DFT results

Formula & Symmetry & Case & Method & Remark & Result \\
\hline
the aqueous cleavage of the Si-O bond of SiF3-OAs(OH)2 (a cluster model of arsenic-doped oxide) by HF2⁻ & - & 3 further explicit waters, etchant at 1 mol/L, associative path & ωB97M-V/SMD//B3LYP-D4 & this method missed its lab check & gas-phase electronic part of the Gibbs energy barrier at 25 °C -120.9 kJ/mol; continuum solvation part of the Gibbs energy barrier at 25 °C 76.9 kJ/mol; zero-point part of the Gibbs energy barrier at 25 °C 10.5 kJ/mol; thermal enthalpy part of the Gibbs energy barrier at 25 °C -6.1 kJ/mol; entropic (-TΔS) part of the Gibbs energy barrier at 25 °C 69.4 kJ/mol \\
amorphous InGaZnO$_4$ & - & O atom (bonded to 2 In and 2 Ga; 3.00 Å from the defect) at an O vacancy (charge 0; the missing O was bonded to 1 In, 1 Ga and 1 Zn; nearest metals In at 1.4 Å, Ga at 1.6 Å, Zn at 2.3 Å, Zn at 2.8 Å and Zn at 3.0 Å) & LAK on r²SCAN geometries & such values missed their lab check; a learned potential made the glass & quadrupole coupling C_Q of ¹⁷O 2.12 MHz \\
gas-phase ion-pair dissociation e⁻ + BO(OH) → B(OH)⁺ + O⁻ + e⁻ & - & - & PBE0-D3(BJ)//ωB97X-D3(BJ) & not checked against measurements & thermochemical threshold energy at 0 K 15.83 eV \\
amorphous In-Ga-Zn-O (In:Ga:Zn = 5:1:3) & - & O atom (bonded to 3 In; 2.59 Å from the defect) at interstitial H (charge -1; as H on metal; nearest metals In at 1.8 Å, Zn at 1.9 Å, In at 2.7 Å, Zn at 2.8 Å and Zn at 3.6 Å) & HSE06 on r²SCAN geometries & such values missed their lab check; a learned potential made the glass; usually not the lowest form at this charge & quadrupole coupling C_Q of ¹⁷O 5.17 MHz \\
bare TiN(100) & - & HfI4 adsorbed, 1.16 nm² cell & transition-state theory on rev-vdW-DF2//r²SCAN+rVV10 & not checked against measurements & Arrhenius activation energy of molecular desorption (250 °C) 3.33 eV; log10 of the rate constant of molecular desorption in s⁻¹ (150 °C) -21.2; log10 of the rate constant of molecular desorption in s⁻¹ (250 °C) -13.6; log10 of the rate constant of molecular desorption in s⁻¹ (350 °C) -8.5; log10 of the rate constant of molecular desorption in s⁻¹ (450 °C) -4.8 \\
the product complex of the gas-phase silylation MoOF4 + SiH4 → MoO(SiH3)F3 + HF & - & singlet & r²SCAN-D4//ωB97X-D3(BJ) & not checked against measurements & enthalpy at 298 K relative to the separated reactants 90.1 kJ/mol \\
Si(OH)$_3$–OSiH$_3$ + H2O (aqueous Si–O cleavage, SiO$_2$ cluster model) & - & 1 further explicit water, in pure water, associative path & LC-ωPBE-D3(BJ)/SMD//B3LYP-D4 & this method missed its lab check; the change with temperature is unreliable & log10 of the Eyring rate per bond in s⁻¹ (80 °C, in pure water) -5.2; log10 of the Eyring rate per bond in s⁻¹ (160 °C, in pure water) -3.5 \\
gas-phase ion-pair formation e⁻ + MgH(OMe) → Mg(OMe)⁺ + H⁻ + e⁻ & - & - & r²SCAN-D4//ωB97X-D3(BJ) & not checked against measurements & thermochemical threshold energy at 0 K 9.59 eV \\
AlRu & #221 & freestanding nanowire (growth direction [110], diameter 1.52 nm), 58-atom Al$_{29}$Ru$_{29}$ repeat unit, axial transport at 300 K & PBEsol on rescaled r²SCAN geometries & not checked against measurements; functionals differ widely on its moments; the k-mesh may miscount a channel & ballistic conductance (Fermi level shifted by -0.2 eV) 13.5 G₀; ballistic conductance (Fermi level shifted by -0.1 eV) 13.6 G₀; ballistic conductance (Fermi level shifted by +0.1 eV) 11.5 G₀; ballistic conductance (Fermi level shifted by +0.2 eV) 12.5 G₀ \\
two-atom system of uncharged F and Cs in free space & - & lab energies for Cs on stationary F, classical scattering off the repulsive wall of the lowest electronic state found & scalar-relativistic r²SCAN & not checked against measurements & nuclear stopping cross section (at 800 eV) 574 eV Å²; nuclear stopping cross section (at 2399 eV) 1070 eV Å²; nuclear stopping cross section (at 7996 eV) 1750 eV Å²; nuclear stopping cross section (at 23987 eV) 2430 eV Å² \\
gas-phase dissociative electron attachment e⁻ + AlMe3(py) → AlMe2(py)⁻ + CH3 & - & py: pyridine & B2GP-PLYP-D3(BJ)//ωB97X-D3(BJ) & not checked against measurements; a ground state's spin is unsure & thermochemical threshold energy at 0 K 2.83 eV \\
gas-phase dissociative ionization e⁻ + MoCp2F2 → MoCp2F⁺ + F + 2 e⁻ & - & - & ωB97M-V//ωB97X-D3(BJ) & not checked against measurements & thermochemical threshold energy at 0 K 9.98 eV \\
gas-phase DEA reaction CF$_3$CH$_2$CHF$_2$ + e⁻ → CF$_3$CH$_2$CHF⁻ + F & - & parent molecule: 1,1,1,3,3-pentafluoropropane & r²SCAN-D4//ωB97X-D3(BJ) & not checked against measurements & thermochemical threshold energy at 0 K 4.37 eV \\
monoclinic HfO$_2$ & - & Hf self-interstitial (Hf$_\text{i}$), charge +3, spin 1/2, about C1 symmetry, nucleus: Hf with 7 O at 2.00 to 2.24 Å, 2.92 Å from the atom with the most spin & DD-PBE0 on HSE06 geometries & hardly checked against measurements for such a metal; the orbital term is left out, and may be large; the isotropic part lacks core polarization & isotropic ¹⁷⁷Hf hyperfine coupling a -4.52 MHz; axial ¹⁷⁷Hf hyperfine coupling b (A∥ = a + 2b) 1.28 MHz \\
HfF bound to the Si-terminated (210) face of HfSi (unit cell with b < c < a) & - & - & r²SCAN+rVV10//rev-vdW-DF2 & the same calculation in rev-vdW-DF2 missed its lab check & formation energy (against Hf(s), HF(g) and H2(g)) -1.23 eV \\
hydroxylated (101) surface of α-cristobalite SiO$_2$, 4.9 OH nm⁻², all single silanols & - & reaction O-MoCl2(OH)2* + H2O → O-MoCl(OH)3* + HCl (co-reactant's ligand exchange; following O-H* + MoCl5 → O-MoCl4* + HCl and then O-MoCl4* + H2O → O-MoCl3(OH)* + HCl and then O-MoCl3(OH)* + H2O → O-MoCl2(OH)2* + HCl; the grafted Mo is bonded to one O of the surface), 1.63 nm² surface cell & transition-state theory on ωB97M-V//r²SCAN+rVV10 with a CCSD(T) cluster correction & r2SCAN+rVV10 missed its lab check on barriers; a lower path may exist; other bonds change too; the products lie above the transition state & log10 of the rate constant of crossing the barrier in s⁻¹ (from the adsorbed state, 300 °C) 5.4; log10 of the rate constant of crossing the barrier in s⁻¹ (from the adsorbed state, 400 °C) 6.4 \\
Si–Si bond breaking by HF attack on SiH$_2$(OH)-SiH$_2$OH in water (cluster model for Si) & - & with 3 extra explicit water molecules and 1 M etchant, via an associative route & LC-ωPBE-D3(BJ)/SMD//B3LYP-D4 & this method missed its lab check & Gibbs energy of the product complex relative to the separated reactants (25 °C) -102.0 kJ/mol \\
amorphous In-Ga-Zn-O (In:Ga:Zn = 1:3:2) & - & Ga atom (neighbours O at 1.82, 1.83, 1.84 and 1.93 Å; nearest metal Ga at 3.09 Å), sample 5, generated by quenching, no defect introduced & LAK ΔSCF on r²SCAN geometries & not checked against measurements; a learned potential made the glass & core-level Ga 2p binding-energy shift (relative to its element's mean in the defect-free film) -0.11 eV \\
gaseous RhCp(C2Me2)(CO) & - & name: (2-butyne)(carbonyl)(cyclopentadienyl)rhodium & ωB97X-D3(BJ) & - & Hirshfeld charge on the Rh atom 0.28 e; Hirshfeld charge on the cyclopentadienyl ligand -0.13 e; Hirshfeld charge on the 2-butyne ligand -0.05 e; Hirshfeld charge on the carbonyl ligand -0.10 e \\
Mo & Im-3m & Ni on Mo's site at the coherent twin boundary on (112) & RPBE on r²SCAN geometries & not checked against measurements & segregation energy (on the site nearest the fault plane, negative if bound) -0.204 eV; segregation energy (on the lowest site near the fault, negative if bound) -0.434 eV \\
aqueous [Fe(NCS)(H2O)5]²⁺ & - & octahedral, sextet, ligand bound by 1 N; ligand, in any protonation state: thiocyanate & ωB97M-V/SMD//B3LYP-D4 with no outer waters & - & HOMO energy -9.493 eV; LUMO energy (may be a diffuse state) -2.522 eV; continuum solvation energy -946.6 kJ/mol; dipole moment (about the center of mass) 22.84 D \\
Fe(CN)(H$_2$O)$_5$²⁺ (aq) & - & octahedral, sextet, ligand bound by 1 C; ligand, in any protonation state: cyanide & B3LYP-D4/C-PCM with 12 explicit outer waters & a structure keeps a stray imaginary mode & mean bond length from Fe to the ligand's C 2.146 Å; mean bond length from Fe to water 2.051 Å; number of hydrogen bonds donated to the outer waters 10; number of hydrogen bonds accepted from the outer waters 1 \\
otherwise H-covered Si(001)-2×1 with rebonded SB steps & - & reaction C2H2(g) → C2H2* (addition to dangling bonds; one C atom bonds to each site) at the two atoms of the upper terrace's last dimer (bare Si and bare Si), 4.73 nm² cell & r²SCAN+rVV10 & - & zero-point correction to the activation barrier (from the adsorbed state) -0.04 eV; zero-point correction to the transition-state energy (relative to the separated reactants) 0.01 eV; zero-point correction to the reaction energy (from the separated reactants to the product) 0.14 eV \\
Al–O bond cleavage in Al(OH)$_2$(H$_2$O)-OAl(OH)$_2$(H$_2$O) (Al$_2$O$_3$ cluster model) by acetic acid in aqueous solution & - & 3 added explicit waters, c(etchant) = 1 mol/L, via initial addition of the new group to the metal & ωB97M-V/SMD//B3LYP-D4 & this method missed its lab check; includes the metal's uptake of water; the metal may hold too few waters; forms with a further bridge, which can be much lower, were left out & electronic energy of the reactant complex relative to the separated reactants -79.8 kJ/mol; electronic energy of the first transition state relative to the separated reactants (Al-O forms and H transfer) -68.2 kJ/mol; electronic energy of the intermediate relative to the separated reactants (with the bond whole and a new group other than water on the metal) -119.3 kJ/mol; electronic energy of the second transition state relative to the separated reactants (Al-O breaks) -59.1 kJ/mol; electronic energy of the product complex relative to the separated reactants -78.6 kJ/mol \\